Calculated properties

* nickel monoaluminide (Pm-3m), vacancy-mediated migration of Sc, substitutional on the Al site, paired with an Al vacancy, chemical potentials limited by the elemental phases or spontaneous vacancy formation, competing compounds neglected: DFT-r2SCAN (remark: this method missed its lab check; an upper bound; diffusion in real samples may be far faster) activation energy of diffusion with equilibrium vacancies (Ni-rich) 2.84 eV, activation energy of diffusion with equilibrium vacancies (Al-rich) 3.89 eV
* Zr (P63/mmc), La migration by the vacancy mechanism, on Zr's site, paired with a vacancy of Zr: DFT-r2SCAN (remark: this method missed its lab check on differences between solutes) activation energy of diffusion with equilibrium vacancies 2.74 eV, activation energy of diffusion at a fixed vacancy concentration 0.45 eV
* wolfram (Pm-3n), vacancy-mediated migration of Li, on the W sublattice, in a pair with one W vacancy: DFT-r2SCAN (remark: this method missed its lab check on differences between solutes) activation energy of diffusion with equilibrium vacancies 6.22 eV, activation energy of diffusion at a fixed vacancy concentration 2.45 eV
* Ni2Si (Pnma), Li migration by the vacancy mechanism, on Ni's site, paired with a vacancy of Ni, axes b < a < c, rich limits set by the pure elements or spontaneous vacancies, ignoring other compounds: optB86b-vdW on r2SCAN geometries (remark: the same calculation in r2SCAN missed its lab check; diffusion in real samples may be far faster) activation energy of diffusion with equilibrium vacancies (Ni-rich) 2.37 eV, activation energy of diffusion with equilibrium vacancies (Si-rich) 1.56 eV
* titanium(IV) carbide (Fm-3m), Ti vacancy hopping, self-diffusion, chemical potentials bounded by the elemental phases or spontaneous vacancy formation, competing compounds not considered: DFT-r2SCAN (remark: this method missed its lab check; a lower path may be missing; diffusion in real samples may be far faster) activation energy of diffusion with equilibrium vacancies (Ti-rich) 9.95 eV, activation energy of diffusion with equilibrium vacancies (C-rich) 9.15 eV
* tantalum(III) nitride (P-62m), vacancy-mediated migration of In, substitutional on the Ta site, paired with a Ta vacancy, chemical potentials limited by the elemental phases or spontaneous vacancy formation, competing compounds neglected: optB86b-vdW on r2SCAN geometries (remark: the same calculation in r2SCAN missed its lab check; may not be converged with the cell's size; diffusion in real samples may be far faster) activation energy of diffusion with equilibrium vacancies (Ta-rich) 7.50 eV, activation energy of diffusion with equilibrium vacancies (N-rich) 4.82 eV
* AlSc (Pm-3m), vacancy-mediated migration of Ta, substitutional on the Al site, paired with an Al vacancy, chemical potentials limited by the elemental phases or spontaneous vacancy formation, competing compounds neglected: optB86b-vdW on r2SCAN geometries (remark: the same calculation in r2SCAN missed its lab check; the whole cell distorts, so it may depend on the cell's size; an upper bound; diffusion in real samples may be far faster) activation energy of diffusion with equilibrium vacancies (Sc-rich) 3.31 eV, activation energy of diffusion with equilibrium vacancies (Al-rich) 4.26 eV
* rhodium monosilicide (Pnma), vacancy-mediated migration of K, Si-site species + V_Si pair, cell setting b < a < c, chemical-potential range cut off by elemental precipitation or spontaneous vacancies, stability against other compounds not imposed: optB86b-vdW on r2SCAN geometries (remark: the same calculation in r2SCAN missed its lab check; diffusion in real samples may be far faster) activation energy of diffusion with equilibrium vacancies (Rh-rich) 2.17 eV, activation energy of diffusion with equilibrium vacancies (Si-rich) 3.73 eV
* columbium carbide (Fm-3m), vacancy-mediated migration of Pt, substitutional on the Nb site, paired with a Nb vacancy, chemical potentials limited by the elemental phases or spontaneous vacancy formation, competing compounds neglected: DFT-r2SCAN (remark: this method missed its lab check; diffusion in real samples may be far faster) activation energy of diffusion with equilibrium vacancies (Nb-rich) 6.66 eV, activation energy of diffusion with equilibrium vacancies (C-rich) 6.60 eV
* rhenium (P63/mmc), vacancy-mediated migration of Y, on the Re sublattice, in a pair with one Re vacancy: DFT-r2SCAN (remark: this method missed its lab check on differences between solutes; may not be converged with the cell's size) activation energy of diffusion with equilibrium vacancies 3.97 eV, activation energy of diffusion at a fixed vacancy concentration 0.72 eV
* tungsten monocarbide (P-6m2), vacancy-mediated migration of Bi, substitutional on the C site, paired with a C vacancy, chemical potentials limited by the elemental phases or spontaneous vacancy formation, competing compounds neglected: PBEsol on r2SCAN geometries (remark: the same calculation in r2SCAN missed its lab check; diffusion in real samples may be far faster) activation energy of diffusion with equilibrium vacancies (W-rich) 5.96 eV, activation energy of diffusion with equilibrium vacancies (C-rich) 6.45 eV
* molybdenum monophosphide (P-6m2), vacancy-mediated migration of vanadium, substitutional on the Mo site, paired with a Mo vacancy, chemical potentials limited by the elemental phases or spontaneous vacancy formation, competing compounds neglected: RPBE on r2SCAN geometries (remark: the same calculation in r2SCAN missed its lab check; diffusion in real samples may be far faster) activation energy of diffusion with equilibrium vacancies (Mo-rich) 5.88 eV, activation energy of diffusion with equilibrium vacancies (P-rich) 4.63 eV
* aluminium (Fm-3m), vacancy-mediated migration of Os, on the Al sublattice, in a pair with one Al vacancy: optB86b-vdW on r2SCAN geometries (remark: the same calculation in r2SCAN missed its lab check on differences between solutes) activation energy of diffusion with equilibrium vacancies 2.53 eV, activation energy of diffusion at a fixed vacancy concentration 2.01 eV
* zirconium boride (P6/mmm), vacancy-mediated migration of Ag, substitutional on the Zr site, paired with a Zr vacancy, chemical potentials limited by the elemental phases or spontaneous vacancy formation, competing compounds neglected: RPBE on r2SCAN geometries (remark: the same calculation in r2SCAN missed its lab check; may not be converged with the cell's size; diffusion in real samples may be far faster) activation energy of diffusion with equilibrium vacancies (Zr-rich) 9.53 eV, activation energy of diffusion with equilibrium vacancies (B-rich) 6.54 eV
* Ni3Si (Pm-3m), Mg migration by the vacancy mechanism, on Ni's site, paired with a vacancy of Ni, rich limits set by the pure elements or spontaneous vacancies, ignoring other compounds: DFT-r2SCAN (remark: this method missed its lab check; an upper bound; diffusion in real samples may be far faster) activation energy of diffusion with equilibrium vacancies (Ni-rich) 2.57 eV, activation energy of diffusion with equilibrium vacancies (Si-rich) 1.99 eV
* niobium(III) nitride (P-6m2), vacancy-mediated migration of Fe, substitutional on the N site, paired with a N vacancy, chemical potentials limited by the elemental phases or spontaneous vacancy formation, competing compounds neglected: RPBE on r2SCAN geometries (remark: the same calculation in r2SCAN missed its lab check; diffusion in real samples may be far faster) activation energy of diffusion with equilibrium vacancies (Nb-rich) 2.98 eV, activation energy of diffusion with equilibrium vacancies (N-rich) 4.89 eV